- amorphous InGaZnO4 (cooled at 270 K/ps), O atom (bonded to 1 In, 1 Ga and 1 Zn; 2.33 Å from the defect) at an O vacancy holding one H (charge +1; as H on metal; the missing O was bonded to 1 Ga and 3 Zn; nearest metals Ga at 1.8 Å, Zn at 2.1 Å, Zn at 2.3 Å, Zn at 2.8 Å and Zn at 2.9 Å): HSE06 on r2SCAN geometries (remark: such values missed their lab check; a learned potential made the glass) C_Q (e²qQ/h) of ¹⁷O 5.74 MHz